Calculated properties

An ordered monolayer of the phosphonic acid C2H7O3P (R-PO(OH)2 → RPO3H* + ½ H2, R = ethyl) on clean Au(111) single-crystal surface (Γ = 3.92 molecules nm⁻², 2/cell) was studied in BEEF-vdW on rev-vdW-DF2 geometries (remark: not checked against measurements; without the herringbone reconstruction), where its ΔE_rxn per molecule (vs uncoated surface + gas, negative if favourable) equals -0.06 eV and its bare-surface work function Φ_0 equals 5.39 eV.
Within ωB97M-V//r²SCAN+rVV10, the reaction O-H* + WF6 → O-WF5* + HF (first ligand exchange) on hydroxylated hexagonal La2O3(0001) with a surface OH concentration of 10.0 × 10¹⁴ cm⁻² (A = 1.20 nm² per surface cell) (remark: not checked against measurements; a more strongly bound state lies off this path; other bonds change too) is found to have an adsorption energy before reaction (negative if bound) of -3.22 eV.
Within HSE06, the complex formed by O at an interstitial site and a substitutional N dopant in diamond-cubic germanium (at the measured lattice, charge 0, spin 1/2, about C1 symmetry, nucleus: Ge with 4 Ge at 2.45 Å, 4.03 Å from the atom with the most spin, the higher in isotropic coupling's size of 2 such) (remark: the isotropic part lacks core polarization) is found to have an isotropic hyperfine coupling A_iso of the ⁷³Ge nucleus of -15.3 MHz and a ⁷³Ge axial hyperfine parameter b (defined by A∥ = a + 2b) of -1.90 MHz.
An O atom (bonded to 4 In; 2.95 Å from the defect) at an O vacancy holding two H (charge 0; as two H on metals; the missing O was bonded to 2 In and 2 Zn; nearest metals Zn at 2.0 Å, In at 2.1 Å, Zn at 2.5 Å, In at 2.7 Å and In at 3.4 Å) in a-InZnO (In:Zn = 1:1) was studied in HSE06 on r²SCAN geometries (remark: such values missed their lab check; a learned potential made the glass; the structure isn't a minimum in HSE06), where its nuclear quadrupole coupling constant C_Q of ¹⁷O equals -1.92 MHz.
Within LAK on r²SCAN geometries, an In atom (neighbours O at 2.06, 2.19, 2.24 and 2.32 Å; H at 1.73 Å; nearest metal Zn at 2.94 Å; 1.73 Å from the defect) at an O vacancy with one H 4.3 Å away (charge +1; as H on metal; the missing O was bonded to 3 Ga and 1 Zn; the metals nearest to the vacant site are Ga at 2.1 Å, Zn at 2.2 Å, Ga at 2.4 Å, Ga at 2.5 Å and Ga at 3.1 Å) in reduced-density amorphous InGaZnO4 (ρ = 5.53 g cm⁻³) (remark: such values missed their lab check, which had only other elements; a learned potential made the glass; the structure isn't a minimum in HSE06) is found to have a C_Q(¹¹⁵In) of -314 MHz and an EFG asymmetry parameter η of 0.61.
The reaction Al(SCH3)3* → Al vacancy + Al(SCH3)3(g) at a top Al atom (originally bonded to 5 F) on fivefold-coordinated site on the α-AlF3 (01-12) surface (surface area of 1.92 nm² per cell) was studied in RPBE//r²SCAN+rVV10 (remark: not checked against measurements; a state may be metastable), where its desorption energy (E_des) of the etch product equals 0.86 eV.
Within r²SCAN on HSE06 geometries, Cr on Al's site in wurtzite AlN (P63mc) (charge -2, spin 5/2, about C3v symmetry, nucleus: N with 4 Al at 1.88 to 1.90 Å, 3.22 Å from the atom with the most spin) is found to have a ¹⁴N NQCC of -0.12 MHz and a N↑ − N↓ in the atom's Voronoi cell of 0.021 electrons.
The reaction O(g) → O(surface) on O-covered buckled-dimer Si0.5Ge0.5(100)-p(2×2) (6.5 O per nm², starting from the bare surface) (surface area of 1.23 nm² per cell) was studied in HSE06//r²SCAN+rVV10 (remark: r2SCAN+rVV10 missed its lab check on metals; a rebuilt layer, which a real surface needn't reach; one random arrangement of the alloy), where its mean ΔE_rxn from zero up to this coverage equals -6.72 eV.
Re on Al's site in alpha-Al2O3 (R-3c) (charge +1, spin 3/2, about C3 symmetry, nucleus: Al with 6 O at 1.84 to 1.99 Å, 3.56 Å from the atom with the most spin, mean of 3 alike) was studied in PBEsol on HSE06 geometries (remark: the isotropic part lacks core polarization), where its ²⁷Al isotropic hyperfine coupling constant equals 6.02 MHz and its ²⁷Al anisotropic hyperfine constant b (A∥ = a + 2b) equals 0.80 MHz.
A substitutional Pt impurity at the Ge site in orthorhombic germanium selenide was studied in r²SCAN+rVV10 with HSE06 band edges, where its zero-phonon transition energy for electron capture by the q = -1 defect equals 0.82 eV, its relaxation energy for electron capture in charge state -1 equals 0.15 eV, its ⟨ħω⟩ (e⁻ capture, initial q = -1) equals 15 meV, its Huang–Rhys factor S (lower bound, electron capture, q = -1) equals 9.7, its classical barrier for nonradiative electron capture in the -1 charge state equals 0.76 eV and its photoluminescence linewidth at room temperature for recombination of a conduction-band electron with the defect in charge state -1 equals 0.21 eV.
the reaction Ru(Me-amd)2(CO)2* → Ru(Me-amd)2(CO)* + CO* on Ru(0001) (Me-amd: N,N'-dimethylacetamidinate) was studied in optB88-vdW//rev-vdW-DF2 (remark: the same calculation in rev-vdW-DF2 missed its lab check; the barrier may be far too high, as the path may not begin at the reactant's lowest pose), where its activation barrier relative to the adsorbed reactant equals 0.25 eV and its apparent activation barrier, referenced to the gas-phase reactant equals -4.36 eV.
Within r²SCAN molecular dynamics, the recoil ejection of Si from the surface of α-cristobalite SiO2(101) with 4.9 Si–H per nm² (kick along the outward normal to the Si atom, which has 4 Si-O bonds to the surface and lies 2.36 Å below the highest atom, 1.63 nm² cell at 0 K, one trajectory after a recoil of 30.41 eV, the departing fragment being the kicked atoms with any ligands that hung on them, less any that have broken away) is found to have a Δz of the departing fragment at 37.11 fs of 3.56 Å, a Δz of the departing fragment at 46.88 fs of 4.03 Å, a Δz of the departing fragment at 60.88 fs of 4.50 Å, a Δz of the departing fragment at 97.14 fs of 5.02 Å and a Δz of the departing fragment at 127.14 fs of 5.51 Å.
Within r²SCAN ΔSCF on r²SCAN+rVV10 geometries, an F atom (bonded to Mo; F-Mo 1.82 Å; one of 4 alike) of intact adsorbed MoF6 on fluorinated (-111) face of monoclinic-phase HfO2 carrying 18.3 fluorine atoms per square nanometer (surface coverage 0.76 nm⁻²) (remark: its lab check passed, but had no case like this; the surface is metastable, as it has a lower form; a bond of the surface opens; less sure, as electrons probably drifted into a level that the hole pulls down) is found to have a F 1s BE (vs. E_vac of the adsorbate-free surface, one-point calibration to experiment) of 693.10 eV.
Within r²SCAN on r²SCAN+rVV10 geometries, an isolated slab with 8 metal-atom layers built from bulk ferroelectric Pca21 ZrO2 in the (011) orientation (P along [001], double-sided H2O adsorption (2 per face) with 1 H⁺ removed at P+ and re-adsorbed at P−, all per 38 Å² cell) (remark: not checked against measurements; the bare film is only metastable) is found to have a reaction energy per cell of the bare film taking up H2O (negative when exothermic) of -6.767 eV.
An In atom (bonded to 4 O; 3.56 Å from the defect) at an O vacancy holding two H (charge +2; as one H on metal and a hydroxyl; the missing O was bonded to 2 In and 1 Zn; nearest metals Zn at 1.8 Å, In at 2.2 Å, In at 2.5 Å, In at 3.4 Å and In at 3.4 Å) in a-InZnO (In:Zn = 5:1) was studied in r2SCAN (remark: such values missed their lab check, which had only other elements; a learned potential made the glass), where its C_Q(¹¹⁵In) equals -406 MHz and its EFG asymmetry parameter η equals 0.70.
A substitutional Zr impurity at the C site in Si2CN4 (silicon carbodiimide nitride) (Aea2) was studied in DD-RSH-CAM (remark: less sure for a partly filled d or f shell; a charge may not be stable; the carriers may be the host's own), where its (3+/2+) defect level above the top of the valence band equals 0.08 eV and its (3+/2+) defect level below the bottom of the conduction band equals 7.38 eV.
anatase TiO2 with 2 Ga for Ti and 1 O vacancy in 24 formula units (lowest arrangement found, stress-free, space group Pm, the ideal anatase cell's axes a ≤ b) was studied in r²SCAN+rVV10 (remark: not checked against measurements), where its cell parameter a equals 3.748 Å, its lattice constant b equals 3.795 Å, its length of lattice vector c equals 9.639 Å, its V_cell/Z equals 34.28 Å3 and its largest absolute difference between a cell angle and 90° equals 0.2 deg.
Within PBEsol on HSE06 geometries, the complex formed by a substitutional Si impurity at the Hf site and a substitutional Sc impurity at the Hf site in ordered Hf0.5Zr0.5O2 (Pc) (polar orthorhombic phase, Hf and Zr in alternate (001) planes, charge 0, spin 1/2, about C1 symmetry, nucleus: Zr with 7 O at 2.04 to 2.34 Å, 3.53 Å from the atom with the most spin) (remark: a lower, rearranged state exists) is found to have a quadrupolar coupling constant of ⁹¹Zr of -33.5 MHz and a N↑ − N↓ in the atom's Voronoi cell of -0.001 electrons.
CH3 adsorbed on Al/Sc-terminated Al3Sc(111) precovered with 10.3 Sc per nm² (1.16 nm² cell) was studied in rev-vdW-DF2, where its net Bader charge of the adsorbate equals -0.81 e, its Δφ on adsorption equals -0.14 eV and its upper end of the adsorbate's harmonic vibrational spectrum equals 2800 cm⁻¹.
Within PBEsol on HSE06 geometries, a substitutional Mn impurity at the B site in c-boron nitride (charge 0, spin 2, about D2d symmetry, nucleus: B with 4 N at 1.50 to 1.58 Å, 2.63 Å from the atom with the most spin, mean of 4 alike) (remark: the ground state is unsure) is found to have an a_iso(¹¹B) of 2.91 MHz, a ¹¹B anisotropic hyperfine constant b (A∥ = a + 2b) of 1.23 MHz, a ¹¹B nuclear quadrupole coupling eQV_zz/h of 0.29 MHz and a N↑ − N↓ in the atom's Voronoi cell of 0.020 electrons.
Within PBEsol, NiAl3 (nickel trialuminide) (Pnma) (cementite-type structure, axes c < a < b, in shear on (010) along [001], other stresses relaxed) (remark: the same calculation in r2SCAN missed its lab check) is found to have an ideal shear strength (ISS) taken as the first peak in true stress of 9.14 GPa.
Within rev-vdW-DF2, Zr(cyclo[C(CH2)CHCHCHCH])(CH3O)(MeCp)(CH3) adsorbed on Al-terminated D023-ZrAl3(110) (remark: this method missed its lab check) is found to have a ΔE_f [Zr(s), CH4(g), H2O(g), H2(g) reference] of 10.13 eV.
An O atom (neighbours Ga at 1.80 Å (which has 4 O), Ga at 1.96 Å (5 O), Ga at 1.98 Å (5 O)) in Ga2O3 in the amorphous state (1 eV broadening applied, energies calibrated with the experimental ZnO peak, for defect-free quenched realization 7 after reorganising to a lower-energy structure) was studied in r²SCAN with half a core hole (remark: not checked against measurements; a learned potential made the glass), where its O K-edge XANES peak height (absolute cross section, peak 1 of 2) equals 1.38 Mb and its absolute height of the 2nd of 2 peaks in the oxygen K-edge absorption spectrum equals 0.80 Mb.
Within r²SCAN-D4//ωB97X-D3(BJ), the gas-phase dissociation MnCp(CO)(PH3) → MnCp(PH3) + CO (remark: not checked against measurements; a ground state's spin is unsure) is found to have a ΔE_diss(0 K) of 1.79 eV.